DFT results

Compound; Symmetry; Functional; Energy of mixing from YLuO3 and YLuS3 in the R32 structure [meV/atom]
Y2Lu2SO5; C2; r2SCAN; 92.35